Calculated properties

* Cu(111) (clean surface), surface Cu atom (bonded to 9 Cu, and to Al of the adsorbate; level with the adsorbate-free surface's top heavy atom) beside reacted AlH3(NMe3) (split into C3H11AlN (on Cu) and H (on Cu)), coverage 1.14 per nm²: r2SCAN+rVV10 (remark: other products may be lower) shortest Cu–Cu bond length 2.48 angstrom, maximum bond distance r_max(Cu–Cu) 2.59 angstrom, d(Cu–Al_ads) 2.53 angstrom